Computed values

1. ruthenarsenite (RuAs): DFT-LDA DOS near EF (about ±0.2 eV) 0.746 states/eV per atom
2. FePSe3 (R-3), -1.5% biaxial strain in (0001), no Poisson relaxation: DFT (PBEsol) (remark: doubtful) DOS near EF (about ±0.2 eV) 0.506 states/eV per atom
3. TaMoTe4, two-dimensional crystal: DFT (r2SCAN) DOS near EF (about ±0.2 eV) 0.655 states/eV per atom, average in-plane Young's modulus of the sheet 67.86 N/m
4. RuNbO4 (Cmmm): vdW-DF-C09 DOS near EF (about ±0.2 eV) 0.638 states/eV per atom, spin polarisation of the electronic states near the Fermi level -39.00 %, largest local magnetic moment (spin contribution) 0.640 μB
5. SnGeBi2S5 (R3m): DFT-LDA DOS near EF (about ±0.2 eV) 0.134 states/eV per atom
6. Au2AgSn (P-6m2): DFT (PBE) DOS near EF (about ±0.2 eV) 0.518 states/eV per atom, mean magnitude of the group velocity on the Fermi surface 7.587 10⁵ m/s
7. IrWO5 (Amm2), -0.8% (001) biaxial strain: DFT-LDA DOS near EF (about ±0.2 eV) 0.236 states/eV per atom
8. LiCuPbN2 (P-4m2), at 12 gigapascals: DFT-LDA (remark: doubtful) DOS near EF (about ±0.2 eV) 0.084 states/eV per atom
9. Lu2In3Zn3 (Pmm2): DFT-LDA (remark: doubtful) DOS near EF (about ±0.2 eV) 0.423 states/eV per atom
10. Fe4PtNi5 (P2/m), -4.5% biaxial strain in (100), no Poisson relaxation: DFT (PBEsol) DOS near EF (about ±0.2 eV) 0.860 states/eV per atom, spin polarisation of the electronic states near the Fermi level -36.85 %, largest local magnetic moment (spin contribution) 2.502 μB, ΔE vs. the undeformed cell 89.15 meV/atom, average in-plane normal stress (+ tensile, − compressive) -31.13 GPa
11. SiPbN2F2 (Cmmm), at 7.5 gigapascals: AM05 (remark: doubtful) DOS near EF (about ±0.2 eV) 0.181 states/eV per atom
12. Ta2Ti2CN3 (Pmm2): DFT-LDA DOS near EF (about ±0.2 eV) 0.399 states/eV per atom
13. Sn2Si2CGe3 (R3m): SCAN DOS near EF (about ±0.2 eV) 0.172 states/eV per atom
14. CdZnO2 (P4/mmm): PBE+U+D3(BJ) (remark: doubtful) DOS near EF (about ±0.2 eV) 0.044 states/eV per atom
15. NiCuAl2 (P2/m), +1% biaxial strain in (001), no Poisson relaxation: DFT (PBE) DOS near EF (about ±0.2 eV) 0.368 states/eV per atom, mean magnitude of the group velocity on the Fermi surface 6.621 10⁵ m/s
16. δ2-MoN, uniaxial [1-100] strain of +3%: DFT-LDA DOS near EF (about ±0.2 eV) 0.485 states/eV per atom, mean magnitude of the group velocity on the Fermi surface 6.676 10⁵ m/s